First-principles data

GaEt3 adsorbed on bare θ-TaN(0001), ending in Ta, coverage 1.12 per nm², reacted: split into GaC4H10 (on Ta), C2H4 (on Ta) and H (on Ta), 1 Ga-C and 1 C-H bonds opened | vdW-DF2 (remark: the same calculation in r2SCAN+rVV10 missed its lab check; the surface is metastable, as it has a lower form; other products may be lower) | energy change on reactive adsorption of the gas-phase molecule (negative if exothermic): -3.81 eV
elementary step CH3C(CH3)NC(CH3)NCH(CH2)CH2* + * → CH3C(CH2)NC(CH3)NCH(CH2)CH2* + H* on NiAl(100) with Al termination | rev-vdW-DF2 (remark: this method missed its lab check) | ETS − EIS, with the adsorbed reactant as initial state: 1.21 eV